First-principles data

Q: What does transition-state theory on optB88-vdW//r2SCAN+rVV10 give for H2O adsorbed on a full inhibitor layer of pivalic acid (bound by tBuCOOH → C5H9O2* + ½ H2; 3.8 per nm²) on bare Ru(0001) (1.57 nm² cell) (remark: r2SCAN+rVV10 missed its lab check on layers' densities and losses)?
A: The Arrhenius E$_a$ for molecular desorption at 250 °C is 0.84 eV, the log10 of the rate coefficient for molecular desorption in s⁻¹ at 150 °C is 6.7, the log10 of the rate coefficient for molecular desorption in s⁻¹ at 250 °C is 8.6, the log10 of the rate coefficient for molecular desorption in s⁻¹ at 350 °C is 9.9 and the log10 of the rate coefficient for molecular desorption in s⁻¹ at 450 °C is 10.8.

Q: What does r2SCAN+rVV10 give for the reaction RuCpEt(CO)2 → Ru(C5H5)Et(CO)* + CO* (RuCpEt(CO)2 = dicarbonyl(cyclopentadienyl)(ethyl)ruthenium) on Co(0001) (clean surface) (0.84 nm² of surface per supercell) (remark: not checked against measurements)?
A: The energy of the adsorbed products relative to the separated reactants, with surface annealing is -2.75 eV.

Task: estimate the RPBE//r2SCAN+rVV10 result for the reaction N-H* + MoO2Cl2 → N-MoOCl2(OH)* on θ-TaN(0001), with a full layer of NH in the places of the next N (0.89 nm² of surface per supercell) (remark: r2SCAN+rVV10 missed its lab check on barriers; its electronic state is in doubt).
Answer: ΔE‡ relative to the separated reactants 1.20 eV

Task: estimate the rev-vdW-DF2//r2SCAN+rVV10 result for the reaction Mo(CO)6 → Mo(CO)5* + CO* at a full inhibitor layer of (dimethylamino)dimethyl(octyl)silane (bound by SiMe2(nOct)(NMe2) → SiC12H28N* + ½ H2; 1.1 per nm²) on bare TiN(100) slab (1.78 nm² of surface per supercell) (remark: not checked against measurements; its electronic state is in doubt).
Answer: reaction energy to the adsorbed products, relative to the separated reactants -0.63 eV

Task: estimate the transition-state theory on rev-vdW-DF2//r2SCAN+rVV10 result for the reaction Ru(EtCp)2 → RuC14H17* + H* (Ru(EtCp)2 = bis(ethylcyclopentadienyl)ruthenium) at a full inhibitor layer of aniline (bound by aniline → C6H6N* + H*; 1.4 per nm²), less one molecule per cell, on dried non-crystalline SiO$_2$ featuring exposed, strained Si sites and free OH groups at an areal density of 1.4 nm⁻² (at a gas pressure of 10 Pa, in a 1.45 nm² simulation cell) (remark: not checked against measurements; an unconfirmed saddle; crowded by its periodic images; one patch of a glass that a learned potential made; the slab has a lower form; with estimated vibrations).
Answer: Arrhenius activation energy referenced to the adsorbed state at 250 °C 0.67 eV and log10 of the rate constant from the adsorbed state in s⁻¹ at 250 °C 4.6

Q: What does optB88-vdW//r2SCAN+rVV10 give for the reaction Ru(tmm)(CO)3 → Ru(tmm)(CO)2* + CO* (Ru(tmm)(CO)3 = tricarbonyl(trimethylenemethane)ruthenium) at a full inhibitor layer of aniline (bound by aniline → C6H6N* + ½ H2; 3.9 per nm²) on Cu(100) (clean surface) (1.01 nm² of surface per supercell) (remark: not checked against measurements; a surface atom is drawn up, over an unknown barrier; from a constrained structure, not a true saddle)?
A: The ΔE‡ relative to the separated reactants is 1.61 eV, the activation energy from the adsorbed state is 2.39 eV and the transition-state destabilization by the inhibitor (positive if raised), inhibited minus uninhibited surface at their respective best sites is 2.08 eV.

Q: What does r2SCAN+rVV10 give for the reaction [C4H10O3P]H* + MoF6 → [C4H10O3P]MoF5* + HF at a full inhibitor layer of butylphosphonic acid (bound by BuPO3H2 → PC4H10O3* + ½ H2; 5.4 per nm²) on bare W(110) (1.48 nm² cell) (remark: not checked against measurements; an unconfirmed saddle; its electronic state is in doubt; the adsorbed precursor is ionized, so this holds only at about one per cell)?
A: The activation energy from the adsorbed state is 1.09 eV.

Q: What does transition-state theory on optB88-vdW//r2SCAN+rVV10 give for Mo(CO)6 adsorbed on NH$_2$/H-terminated Si(100)-(2×1) (one of each per dimer, all NH$_2$ on the same side of the dimer row) (at a gas pressure of 10 Pa, in a 1.18 nm² simulation cell) (remark: not checked against measurements)?
A: The log10 of the equilibrium fractional coverage by the intact molecule at 250 °C, ignoring reactions is -7.9.

Task: estimate the transition-state theory on optB88-vdW//r2SCAN+rVV10 result for the reaction HfCp(NMe2)3 → Hf(C5H5)(NMe2)2* + NMe2* (HfCp(NMe2)3 = (cyclopentadienyl)tris(dimethylamido)hafnium) on hydroxyl-covered (-111) face of monoclinic-phase HfO$_2$ with 2.3 singly coordinated and 2.3 bridging OH species per nm² (at a gas pressure of 10 Pa, in a 1.31 nm² simulation cell) (remark: r2SCAN+rVV10 missed its lab check on sticking probabilities; with estimated vibrations).
Answer: log10 of the rate constant from the adsorbed state in s⁻¹ at 250 °C 9.7

Q: What does transition-state theory on optB88-vdW//r2SCAN+rVV10 give for the reaction Mo(NMe2)3* + H2 → MoH(NMe2)2* + HNMe2 on amorphous MoO3 with 4.1 OH per nm² (a model of molybdenum's native oxide), carrying the product of O-H* + Mo(NMe2)4 → O-Mo(NMe2)3* + HNMe2 (at a gas pressure of 10 Pa, in a 1.46 nm² simulation cell) (remark: not checked against measurements; a spin crossing wasn't calculated; its electronic state is in doubt; one patch of a glass that a learned potential made; the precursor's own reaction is doubtful)?
A: The log10(k$_{rev}$/s⁻¹) at 250 °C is 4.6 and the log10 of the reaction probability at 250 °C is -12.4.

Q: What does transition-state theory on optB88-vdW//r2SCAN+rVV10 give for tetrakis(dimethylamido)hafnium adsorbed on a full inhibitor layer of 1,2-ethanedithiol (bound by ethanedithiol + NH2* → C2H5S2* + NH3; 3.4 per nm²) on amorphous Si3N4 with 4.3 NH2 and 4.3 NH per nm² (1.16 nm² cell) (remark: not checked against measurements; one patch of a glass that a learned potential made; the reference layer relaxed to a lower form; the slab has a lower form; with estimated vibrations)?
A: The Arrhenius E$_a$ for molecular desorption at 250 °C is 0.98 eV, the log10 of the rate coefficient for molecular desorption in s⁻¹ at 150 °C is 8.2, the log10 of the rate coefficient for molecular desorption in s⁻¹ at 250 °C is 10.5 and the log10 of the rate coefficient for molecular desorption in s⁻¹ at 350 °C is 12.0.

Q: What does HSE06-D3(BJ)//r2SCAN+rVV10 give for the reaction Cl* + PH2(tBu) → PH(tBu)* + HCl (PH2(tBu) = (tert-butyl)phosphine) on Si0.5Ge0.5(100)-(2×1), with one Cl on each dimer atom (1.22 nm² cell) (remark: r2SCAN+rVV10 missed its lab check on barriers; a lower, reacted state exists; one random arrangement of the alloy)?
A: The activation energy from the adsorbed state is 0.75 eV.

Task: estimate the transition-state theory on r2SCAN+rVV10 result for the reaction Hf(NMe2)4 → C8H23HfN4* + H* (by C-H scission, on the surface's metal atoms; Hf(NMe2)4 = tetrakis(dimethylamido)hafnium) at a full inhibitor layer of butanethiol (bound by BuSH → C4H9S* + ½ H2; 5.0 per nm²), less one molecule per cell, on (110) face of molybdenum with a half monolayer of atomic oxygen adsorbed in threefold hollow positions (2×1 periodicity) (at a gas pressure of 10 Pa, in a 1.82 nm² simulation cell) (remark: not checked against measurements; a product has no bond to the surface, and might desorb; an unconfirmed saddle; the inhibitors move aside, over an unknown barrier; the reference layer relaxed to a lower form; with estimated vibrations).
Answer: log10(k$_{rev}$/s⁻¹) at 250 °C 10.0

Task: estimate the transition-state theory on rev-vdW-DF2//r2SCAN+rVV10 result for bis(ethylcyclopentadienyl)ruthenium adsorbed on a full inhibitor layer of butanethiol (bound by BuSH → C4H9S* + H*; 4.4 per nm²), less one molecule per cell, on bare NiSi(010), in the setting Pnma, whose b is the shortest axis (1.13 nm² cell) (remark: not checked against measurements; a better pose may have been missed; the reference layer relaxed to a lower form; the slab has a lower form; with estimated vibrations).
Answer: log10 of the rate coefficient for molecular desorption in s⁻¹ at 150 °C 12.8

Task: estimate the ωB97M-V//r2SCAN+rVV10 result for the reaction O-[C8H11O2Si]* + MoO2Cl2 → O-MoOCl2(O[C8H11O2Si])* at a full inhibitor layer of trimethoxy(phenyl)silane (bound by SiPh(OMe)3 + H* → SiC8H11O2* + CH4O; 1.8 per nm²) on amorphous Al$_2$O$_3$ with 7.2 OH/nm² (1.11 nm² of surface per supercell) (remark: not checked against measurements; one patch of a glass that a learned potential made; the slab has a lower form).
Answer: reaction energy to the adsorbed products, relative to the separated reactants -1.03 eV